First-principles data

| Formula | Symmetry | Case | measured | Method | Remark | Result |
|---|---|---|---|---|---|---|
| TaSe₄ | P4/mcc, #124 | - | - | TPSS | doubtful | DOS within ~0.2 eV of E_F 0.278 states/eV per atom |
| In₂GaAs₂Sb | P3̄m1, #164 | -2.4% equibiaxial strain in (0001), other strain components zero | - | WC | - | DOS within ~0.2 eV of E_F 0.463 states/eV per atom |
| Hf2TiTe6 | P-3m1 | - | - | DFT-LDA | - | DOS within ~0.2 eV of E_F 0.398 states/eV per atom |
| Pt₄Au₃ | R3m, #160 | under uniaxial strain of +3% in the [0001] direction, other dimensions fixed | - | GGA-PBE | - | DOS within ~0.2 eV of E_F 0.913 states/eV per atom |
| WTaGeSi₃ | Cm, #8 | - | - | GGA-PBEsol | - | DOS within ~0.2 eV of E_F 0.237 states/eV per atom |
| ordered Ta₀.₅Nb₀.₅N | Imm2, #44 | - | - | GGA-PBEsol | - | DOS within ~0.2 eV of E_F 0.071 states/eV per atom |
| cubic Mn3Ga | Fm-3m | - | Mn3Ga (D0_22, I4/mmm): ordered moment = 3.29 μB (for Mn, 2b site, total magnitude, tilted 21 deg from c-axis, neutron diffraction) | r²SCAN | not the ground state | DOS within ~0.2 eV of E_F 0.614 states/eV per atom; average electron speed at the Fermi level 2.323 10⁵ m/s; DOS spin polarization near E_F 64.54 %; largest single-site spin moment (m_max) 2.875 μ_B |
| Cs₂LiGaI₆ | P4/mmm, #123 | - | - | GGA-PBEsol | - | DOS within ~0.2 eV of E_F 0.238 states/eV per atom |